Calculated properties

Q: What does WC give for YAg₂Al (P6₃/mmc) (remark: doubtful: it includes the strain energy of another functional's geometry)?
A: The formation energy is -0.38 eV/atom.

Task: estimate the optPBE-vdW result for Cu₂Al₃ (P3̄m1) (in the unit cell of Ru₂Al₃).
Answer: lowest optical phonon at the zone centre (negative if imaginary) 94.07 cm⁻¹

Task: estimate the r²SCAN result for Mg₂Zn₂Se₃Te (Pm).
Answer: hole mass (harmonic mean over directions) 0.351 m_e

Task: estimate the GGA-PBEsol result for Ga3Al2P4As (R3m).
Answer: mean electron effective mass 0.35 m_e

Task: estimate the r²SCAN+D3(BJ) result for monteponite (CdO).
Answer: density 8.281 g/cm³, mean distance to the nearest neighbour 2.344 Å, lattice constant a 4.687 Å and mean distance from the Cd site to its 2 nearest neighbours 2.344 Å
In the lab, CdO (Fm-3m) shows a density of 8.15 g/cm³ (293 K, crystalline) and a = 4.695 Å (cubic).

Task: estimate the r²SCAN result for Al2S3 (Cc).
Answer: volume 21.9 Å³/atom

Q: What does r²SCANh give for Hg₃ZnSe₄ (R3m)?
A: The theoretical band gap is 0.19 eV.

Q: What does LC-ωPBE give for Rb4Br3I (Cmmm)?
A: The theoretical smallest direct gap is 9.879 eV, the shear modulus (Hill average) is 6.23 GPa, the Young's modulus (Hill average) is 15.93 GPa, the Poisson's ratio (Hill average) is 0.277, the longitudinal speed of sound in a polycrystal is 2.465 km/s and the transverse speed of sound in a polycrystal is 1.369 km/s.

Task: estimate the HSEsol result for HfZr2Co3Zn3In3 (Imm2) (+1.5% biaxial strain in the (001) plane) (remark: doubtful: the gap is so narrow that the bands may be crossed or inverted).
Answer: theoretical smallest direct gap 0.384 eV

Q: What does HSE03 give for Mg₆AgSn (P4/mmm) (remark: doubtful)?
A: The density of states within about 0.2 eV of the Fermi level is 0.382 states/eV per atom.

Q: What does SCAN0 give for RbPCl₃F (P1)?
A: The theoretical smallest direct gap is 5.829 eV.

Task: estimate the GGA-PBEsol result for Cu₅AgSi (P4/mmm).
Answer: formation energy 0.06 eV/atom

Task: estimate the HSE06 result for HfTi₂PtAu₂Al₃ (Amm2).
Answer: formation energy -0.75 eV/atom

Task: estimate the B3PW91 result for Ga2AlP2As (I-4m2) (at 2 GPa).
Answer: theoretical band gap 2.54 eV

Q: What does PET-OMAD-S (machine-learned potential) give for ScInN₂ (Amm2)?
A: The bulk modulus is 180 GPa.

Task: estimate the rVV10 result for VSeCl (C2/m) (in the unit cell of VSCl).
Answer: density of states within about 0.2 eV of the Fermi level 0.564 states/eV per atom, spin polarisation near the Fermi level -18.59 % and largest spin moment on one atom 0.318 μB

Task: estimate the B3LYP result for In2TeS (Pmn21) (+1% uniaxial strain along [001]).
Answer: theoretical smallest direct gap 2.248 eV

Q: What does HSE06 give for Li₂Ga₂SSe₃ (C2)?
A: The theoretical band gap is 3.40 eV.

Q: What does GGA-PBEsol give for NaLiBe2Bi2 (P-3m1)?
A: The volume is 20.8 Å³/atom.

Task: estimate the PET-OMAD-S (machine-learned potential) result for Ba₄SSe₃ (P4/mmm).
Answer: formation energy -2.04 eV/atom

Q: What does PET-OMat-S (machine-learned potential) give for Cs2K2Mg4SbP3 (I4mm) (on the lattice of Cs2K2Mg4SbAs3) (remark: without LO-TO splitting)?
A: The highest zone-center phonon frequency is 318 cm-1.

Task: estimate the r²SCAN+rVV10 result for AgPt7Ge2 (Cm) (remark: doubtful).
Answer: density of states within about 0.2 eV of the Fermi level 0.469 states/eV per atom

Task: estimate the rVV10 result for PtTeO₃ (P2₁/m).
Answer: theoretical band gap 1.12 eV

Task: estimate the GGA-PBEsol result for BSi₂P (I4̄2d) (at a pressure of 6 GPa).
Answer: volume 14.4 Å³/atom

Q: What does PET-OMat-S (machine-learned potential) give for Ga7N2P2As3 (R3m) (+1.5% biaxial strain in the (0001) plane, other dimensions held)?
A: The energy relative to the unstrained cell is 4.554 meV/atom and the mean in-plane stress, positive in tension is 2.450 GPa.

Task: estimate the HSE06 result for CaPtCuSi₂ (I4̄m2).
Answer: elastic constant C33 203.6 GPa, elastic constant C44 63.05 GPa, Poisson's ratio (Hill average) 0.298, longitudinal speed of sound in a polycrystal 5.155 km/s, transverse speed of sound in a polycrystal 2.767 km/s and elastic Debye temperature 358.7 K

Task: estimate the PET-OMAD-S (machine-learned potential) result for PbCd3Se4 (Cm).
Answer: bulk modulus 33 GPa

Q: What does PET-OMAD-S+D3(BJ) (machine-learned potential) give for GaAl₄As₅ (I4̄m2)?
A: The bulk modulus is 72 GPa.

Task: estimate the r²SCAN+D3(BJ) result for Hf₂SnPtSe₈ (P2/m) (remark: without LO-TO splitting).
Answer: highest zone-center phonon frequency 246 cm-1

Q: What does GGA-PBEsol give for Bi₂GeO₅ (Cmc2₁) (remark: without LO-TO splitting)?
A: The highest zone-center phonon frequency is 799 cm-1.

Task: estimate the GGA-PBEsol result for FeRhCu₄ (Amm2).
Answer: lowest optical phonon at the zone centre (negative if imaginary) 112.0 cm⁻¹

Task: estimate the HSE06 result for NaGeAs (P6₃mc) (in the unit cell of NaGeP).
Answer: theoretical band gap 1.15 eV